Calculated properties

K$_4$ZrSe$_4$ [No. 114], spin polarisation off by PBE → crystallographic density D$_x$ 2.88 g/cm³, crystal binding energy relative to isolated atoms 3.54 eV per atom